Calculated properties

argentic fluoride (Immm), under biaxial strain of +4.5% in the (010) plane by r2SCAN+D3(BJ) → density of electronic states g(E) within roughly 0.2 eV on either side of the Fermi level 0.582 states/eV per atom, average Fermi velocity 2.170 10⁵ m/s, strain energy 21.00 meV/atom, avg. in-plane stress (+ = tension) 5.320 GPa